## CFI polymorph of SiO2 under 1 bar at 370 K, pure SF6
PBE-D4 results
heat of adsorption: 40.2 kJ/mol
barrier through the crystal: 1.19 RT